Task: estimate the r²SCAN+rVV10 result for TlBiSn6Te8 [No. 225].
Answer: D_calc 6.88 g/cc and cohesive energy of the solid 3.15 eV per atom